Computed values

crystal; symmetry; system; method; remark; result
PbLi₂I₄; No. 74; -; DFT-HSE06; -; average electron effective mass 0.20 m₀
Al₆PAs₅; No. 146; -; DFT-r2SCAN; -; incompressibility 79 GPa
HfCoPdIn; P-43m; -; PBEsol+DMFT; -; "highest long-lived on-site d-electron moment in the paramagnetic (PM) phase 0.647 μ_B; largest unscreened (instantaneous) d-shell local moment 1.504 μ_B; quasiparticle mass enhancement factor m*/mb 1.904"
InGa7Se5S3; P3m1; -4.5% biaxial strain in the (0001) plane, other dimensions held; HSE06+D3; -; "mean nearest-neighbor separation 2.387 Å; d_min(Ga–first shell) 2.320 Å; longest Ga–neighbour distance in the first coordination sphere 2.605 Å"
PtSn₂S₃Se₃; No. 156; +1% uniaxial strain along [1-100]; HSE06+D3; -; V/N 23.3 Å³/atom
Cu₃NS₄; No. 121; -; DFT-PBEsol; -; V/N 15.2 Å³/atom
PtBa₂; No. 166; -; PBEsol+SOC; -; calculated VBM–CBM gap 0.00 eV
Co₂VW₂Si₄; No. 156; -; optB86b-vdW; -; average DOS within approximately ±0.2 eV of the Fermi level 0.304 states/eV per atom
Ni₄PtCo₄; No. 139; -1.2% uniaxial strain along [100]; DFT-PBEsol; -; V/N 10.9 Å³/atom
AgLaF₄; No. 123; -; DFT-r2SCAN; -; incompressibility 74 GPa
TaRhCoPt; Pmmm; -; DFT-r2SCAN; -; total magnetic moment per atom 0.23 μ_B/atom
Cu₃Ag₅; No. 107; -3% uniaxial strain along [100], other dimensions held; PET-OMAD-S (machine-learned potential); -; "E_strain 7.359 meV atom⁻¹; uniaxial stress (tension positive) -5.404 GPa"
Cd₃Fe₄Ge; No. 123; -; DFT-r2SCAN; doubtful: it relaxed to a cell whose proportions differ from the given one's by over 8%; "C44 14.30 GPa; largest local magnetic moment (spin contribution) 3.021 μ_B"
Sc₄Y₃GdO₁₂; No. 6; -; HISS; -; "directionally averaged hole effective mass (harmonic mean) 0.962 m₀; largest local magnetic moment (spin contribution) 6.920 μ_B"
hexagonal GeSb₄Te₇; -; +1.5% shear strain between [0001] and [1-100]; rev-vdW-DF2; -; "E_strain 0.775 meV atom⁻¹; shearing stress 0.530 GPa"
Sc₂Y₃SiTe₅; No. 12; -1.6% biaxial strain in the (010) plane; DFT-PBEsol; -; "average DOS within approximately ±0.4 eV of the Fermi level 0.276 states/eV per atom; E_strain 6.628 meV atom⁻¹; average in-plane stress (tensile positive) -2.463 GPa"
Hf₄Si₂CN; No. 164; -; DFT-r2SCAN; -; formation energy per atom -1.02 eV atom⁻¹
NpSi₃; No. 123; +1.6% biaxial strain in the (001) plane; PET-OMat-S (machine-learned potential); -; V/N 16.4 Å³/atom
W₂Nb; No. 227; -; DFT-HSE06; -; calculated VBM–CBM gap 0.00 eV
Ir₂MoMg; No. 123; -; DFT-PBEsol; -; "C13 153.7 GPa; C33 251.4 GPa; C44 148.4 GPa; ν (Hill average) 0.255; polycrystalline P-wave velocity 5.098 km/s; polycrystalline shear wave velocity 2.923 km/s"
SnBa₄Br₁₀; No. 87; -; GLLB-SC; -; directionally averaged hole effective mass (harmonic mean) 2.111 m₀
PbC2O4; C2/c; +1.6% biaxial strain in the (010) plane; r2SCAN+rVV10; -; "longest O–neighbour distance in the first coordination sphere 1.269 Å; ε⊥ (normal to the (010) plane) -1.949 %"
AsSe₂; No. 12; at 8 GPa; r2SCAN+D3(BJ); -; "longest Se–neighbour distance in the first coordination sphere 2.630 Å; volumetric change -21.87 %"
TlMoOF₂; No. 74; C2/m order; LDA (VWN); doubtful: it includes the strain energy of another functional's geometry; energy relative to the P4/mmm ordering -59.31 meV atom⁻¹